Calculated properties

* orthorhombic Co1 Mn1 Ni2 (space group Pmmm), uniaxially strained by +1.5% along [010]: r²SCAN theoretical electronic band gap 0.0 eV
* Ta2NbVC3 (space group R3m), at 10 GPa: PBE electronic DOS in a window of about ±0.2 eV centered on the Fermi energy 0.434 states/eV per atom
* rhombohedral Mo2 Nb2 W1 (space group R-3m), -3% biaxial strain parallel to (0001): r²SCAN electronic DOS in a window of about ±0.2 eV centered on the Fermi energy 0.489 states/eV per atom, average in-plane stress (tensile positive) -8.975 GPa
* tetragonal C1 O4 Sn1 (space group I-4), +2.4% biaxial strain parallel to (001): PET-OMAD-S (machine-learned potential) volume 13 Å3/atom
* KNa3Cr2F12 (space group P-4m2): PBE+U magnetic moment per atom 0.2 μ_B/atom
* tetragonal Bi1 O6 Sr2 V1 (space group I4/m): HSEsol theoretical electronic band gap 1.8 eV
* orthorhombic N2 Ti1 Zr1 (space group Cmmm), +0.5% biaxial strain parallel to (010): PBEsol volume 11 Å3/atom
* rhombohedral Mg1 O7 Zn6 (space group R3m), +3% biaxial strain parallel to (0001): PBEsol strain perpendicular to the (0001) plane -2.465 %
* trigonal Ga1 N2 Sc1 (space group P3m1): PBE isotropic shear modulus μ (Hill approximation) 58.30 GPa, Young's modulus (Voigt–Reuss–Hill average) 154.3 GPa, elastic modulus C11 242.3 GPa, elastic modulus C12 106.3 GPa, elastic modulus C13 105.5 GPa
* monoclinic Ge1 Pd4 Si3 (space group Pm): PBE electronic DOS in a window of about ±0.2 eV centered on the Fermi energy 0.275 states/eV per atom
* HfSSe, sheet: r²SCAN ionization potential (IP) 6.2 eV
* orthorhombic NaH2N: PBEsol static dielectric constant ε_0 6